With DFT (r2SCAN), we obtain for B at the Σ3 (111)[1-10] symmetric tilt grain boundary in fcc Rh (one solute atom per 0.75 nm²) (remark: this method missed its lab check) a segregation energy from an interstitial site in bulk Rh (negative if bound) (most stable site) of 0.01 eV.